Computed values

Compound, Space group, Case, Functional, Remark, CBM depth below vacuum [eV]
(010)-oriented monoclinic Sr₂ZnNBi surface, P2₁/m, film thickness 8.4 Å, HISS, -, 2.64
(112̄0)-oriented rhombohedral Al₂In₃P₃Sb₂ surface, R3m, film thickness 4.2 Å, DFT (PBEsol), -, 3.78
P4N6O, Pnnm, "(010) surface, 3.4 Å film", DFT (PBEsol), -, 5.18
Ti2Pd2GaBi, I-42d, "(110) surface, 8.6 Å film", TASK, -, 3.55
Cd2Hg2STe3, R3m, "(11-20) surface, 4.5 Å film", HSE06 hybrid DFT, -, 3.49
(112̄0)-oriented rhombohedral GaCdAsS surface, R3m, film thickness 16.2 Å, MS-B86bl, -, 3.92
Ga3Al2P5, Imm2, "(100) surface, 7.7 Å film", mBEEF, -, 4.20
Al₃GaP₃As, -, "film, in (112̄0) orientation,, film thickness ~10 Å, plane indexed on the ordered lattice, Sb replacing the outermost As atoms", optPBE-vdW, -, 4.04
(112̄0)-oriented trigonal Zn₂MgO₃ surface, P3̄m1, film thickness 9.0 Å, DFT (PBEsol), -, 4.24
(100)-oriented tetragonal CrBO₄ surface, I4̄, film thickness 4.6 Å, r2SCAN+rVV10, -, 6.37
CsRbAuCl, R3m, "(11-20) surface, 14.4 Å film", MS0, -, 1.61
(110)-oriented tetragonal Zn₂OSe surface, I4̄2d, film thickness 7.2 Å, SG4, -, 4.17
BaCaAsF, -, "(101) film, about 8 Å thick (on the ordered crystal's own axes), with Cd for the outermost Ca", sX-LDA, -, 2.94
(010)-oriented monoclinic ordered GaP₀.₆As₀.₄ surface, Cm, film thickness 3.9 Å, DFT (PBEsol), -, 3.77
SrCoO6At, P312, "(11-20) surface, 5.2 Å film", SCAN, -, 5.29
WSTe, -, "W_Te[0] in a sheet, supercell size: 48 atoms", HSE06 hybrid DFT, doubtful, 4.74